Simulation summary

Task: estimate the r2SCAN on r2SCAN+rVV10 geometries result for a surface O atom (bonded to Ga and In, and to In of the adsorbate; 0.5 Å below the adsorbate-free surface's top heavy atom) beside the adsorbed product of the step O-In(acac)2* + H2O → O-In(OH)(acac)* + Hacac (earlier: In(acac)3 binds at O-H and loses acac as Hacac) on amorphous InGaZnO4 with 6.9 OH groups/nm² (adsorption density 0.86 nm⁻²) (remark: one small patch, and a learned potential made the glass; the surface is metastable, as it has a lower form; the product may have lower forms).
Answer: Bader charge of O (ground state) -1.25 e and Bader charge of O (with the core hole, counting its charge) -0.77 e

Task: estimate the r2SCAN on r2SCAN+rVV10 geometries result for a surface O atom (bonded to 2 Zr, and to Zr of the adsorbate; 0.4 Å below the adsorbate-free surface's top heavy atom) beside the adsorbed product of the step (O)2Zr(NMe2)2* + H2O → (O)2Zr(NMe2)(OH)* + HNMe2 (earlier: Zr(NMe2)4 binds at O-H and loses NMe2 as HNMe2, then the grafted group loses NMe2 as HNMe2 to another O-H) on hydroxylated monoclinic ZrO2(-111) surface (4.5 bridging OH/nm²) (adsorption density 0.75 nm⁻²) (remark: the product may have lower forms).
Answer: Bader charge of O (ground state) -1.30 e and Bader charge of O (with the core hole, counting its charge) -0.80 e

Q: What does r2SCAN on r2SCAN+rVV10 geometries give for a surface O atom (bonded to 3 Hf, and to Si of the adsorbate; 1.0 Å below the adsorbate-free surface's top heavy atom) beside the adsorbed product of the step O-H* + Si(nPr)Cl3 → O-Si(nPr)Cl2* + HCl on hydroxylated (-111) surface of monoclinic HfO2 with 2.3 terminal and 2.3 bridging OH groups per nm² (adsorption density 0.76 nm⁻²) (remark: the product may have lower forms)?
A: The Bader charge of O (ground state) is -1.49 e and the Bader charge of O (with the core hole, counting its charge) is -0.91 e.

Task: estimate the r2SCAN on r2SCAN+rVV10 geometries result for an O atom (in Cl3GaHHfO2; bonded to H and Ga; accepting an H bond from O) of the adsorbed product of the step Ga-O-H* + HfCl4 → Ga-O-HfCl3* + HCl (earlier: GaMe3 binds at O-H and loses Me as CH4, then H2O replaces the grafted group's Me with OH, releasing CH4 (twice)) on α-cristobalite SiO2 (101) with silanol number α_OH = 4.9 nm⁻² (single silanols) (adsorption density 0.61 nm⁻²) (remark: the product may have lower forms).
Answer: Bader charge of O (ground state) -1.25 e, Bader charge of O (with the core hole, counting its charge) -0.73 e and adsorbate's gain of Bader electrons with the core hole (which overstates the charge transfer) 0.16

Q: What does r2SCAN on r2SCAN+rVV10 geometries give for an O atom (in CO; bonded to C) of reacted tricarbonyl(2,3-dimethylbutadiene)ruthenium (split into C8H10O2Ru (on Al and Ru) and CO (on Ru)) on bare RuAl(110) (coverage 1.00 per nm²) (remark: other products may be lower)?
A: The Bader charge of O (ground state) is -1.15 e, the Bader charge of O (with the core hole, counting its charge) is -0.75 e and the adsorbate's gain of Bader electrons with the core hole (which overstates the charge transfer) is 0.96.

Task: estimate the r2SCAN on r2SCAN+rVV10 geometries result for an O atom (bonded to S) of intact adsorbed SO2 on pristine iridium (111) substrate (adsorption density 0.98 nm⁻²).
Answer: Bader charge of O (ground state) -1.20 e, Bader charge of O (with the core hole, counting its charge) -0.76 e and adsorbate's gain of Bader electrons with the core hole (which overstates the charge transfer) 0.81

Q: What does r2SCAN on r2SCAN+rVV10 geometries give for an O atom (in CO; bonded to C; accepting an H bond from N) of reacted CO (turned into CH2NO (with NH2 from the slab, on Si)) on β-Si3N4(0001) with 6.0 NH2 and 6.0 NH per nm² (coverage 0.67 per nm²) (remark: other products may be lower; less sure, as electrons probably drifted into a level that the hole pulls down)?
A: The Bader charge of O (with the core hole, counting its charge) is -0.70 e and the adsorbate's gain of Bader electrons with the core hole (which overstates the charge transfer) is 0.47.

Task: estimate the r2SCAN on r2SCAN+rVV10 geometries result for an O atom (bonded to W) of gaseous tetrafluorooxotungsten (WOF4) (isolated molecule).
Answer: Bader charge of O (ground state) -0.77 e and Bader charge of O (with the core hole, counting its charge) -0.44 e